Calculated properties

TaRuP [F-43m]; r2SCAN meta-GGA; density: 10.55 g/cm³; energy above competing phases: 223 meV/atom; cohesive energy: 6.50 eV/atom
orthorhombic Cu₂ZnSiS₄; DFT (PBEsol); net moment: 0.0 μB/atom
ordered LiBr₀.₇₅Cl₀.₂₅ [Pm]; r2SCANh; theoretical band gap: 6.4 eV
orthorhombic CuGeO3 [Pmma]; r2SCAN meta-GGA; density: 5.03 g/cm³; energy above competing phases: 31 meV/atom; cohesive energy: 4.62 eV/atom; vs experiment: density 5.11 g/cm³
Zr₃Ni₇B₂ [R-3m]; r2SCAN meta-GGA; net moment: 0.2 μB/atom
Na₂Te₂O₇ [Imma]; r2SCAN meta-GGA; net moment: 0.0 μB/atom
BaCuSe₂ [Cmce]; r2SCAN meta-GGA; net moment: 0.0 μB/atom
(H₃O)Mg(SO₃F)₃ [R3]; r2SCAN+rVV10; theoretical band gap: 6.5 eV
TiTcO₄ [P2₁/c]; r2SCAN+U; spin polarisation of a current along its best direction: 0.0 %; largest altermagnetic splitting: 0.00 eV; mean altermagnetic splitting: 0.000 eV; lead of the best altermagnetic order over the best other: -9.9 meV per magnetic atom
LiMn₂Ge [P4/nmm]; r2SCAN meta-GGA; energy of formation: -0.2 eV/atom
TiFeCo₃Ge₂ [R3m]; r2SCAN meta-GGA; energy of formation: -0.3 eV/atom
Na₂OsTaO₆ [P2₁/c]; r2SCAN meta-GGA; energy of formation: -2.2 eV/atom